BaZnO₂ in P3₁21, No. 152
functional: r²SCAN
formation energy: -2.26 eV/atom

Y₂₀MnSi₁₁ in Amm2, No. 38
functional: r²SCAN
formation energy: -0.70 eV/atom

ordered Ba₀.₂₅Ca₀.₇₅TiO₃ in P4/mmm, No. 123
functional: r²SCAN
formation energy: -3.38 eV/atom

Zn₃NiSn₄P₁₆O₄₈ in P1, No. 1
functional: r²SCAN
formation energy: -2.12 eV/atom